BaTiO2S (space group Pm) was studied in GGA-PBE (remark: doubtful), where its average electron effective mass equals 1.04 m_0. Within GGA-PBEsol, HfCrCN (space group P3m1) is found to have a volume of 10.0 Å³/atom. Within SevenNet-l3i5 (machine-learned potential), Hf2ZrO6 (space group Immm) is found to have a ΔH_f of -3.40 eV per atom. Within r²SCAN, Cr3Ge (space group Pm-3m) (remark: doubtful: it includes the strain energy of another functional's geometry) is found to have a ΔH_f of 0.35 eV per atom. Within GGA-PBEsol, TaP (space group I41md) is found to have a volume of 15.5 Å³/atom. Within PET-OMAD-S (machine-learned potential), LaCuOS (lanthanum copper oxysulfide) (space group P4/nmm) (-1% biaxial strain in the (001) plane) is found to have an E(ε) − E(0) of 1.957 meV atom⁻¹ and an average of the two in-plane principal stresses (tension taken as positive) of -1.917 GPa. B2 InY (space group Pm-3m) was studied in rSCAN, where its DOS near E_F (about ±0.2 eV) equals 0.478 states/eV per atom and its average band velocity magnitude at E_F equals 4.801 10⁵ m/s. HfSc3N4 (space group Pm-3m) was studied in GGA-PBEsol, where its lattice parameter along the a axis equals 4.467 Å, its ρ_calc equals 6.881 g/cm³ and its average nearest-neighbor distance equals 2.234 Å.